First-principles data

Q: What does r2SCAN + spin-orbit coupling give for As1 Cs2 Sb1 [Imm2]?
A: The valence-band spin splitting Δ_v is 83 meV and the spin splitting of the conduction band is 0.00 meV.

Q: What does r2SCAN meta-GGA give for Ir1 Mn3 Nb2 [P63/mmc]?
A: The avg. Bader vol. (Nb) is 15.3 Å^3, the avg. Bader vol. (Mn) is 12.5 Å^3 and the avg. Bader vol. (Ir) is 21.1 Å^3.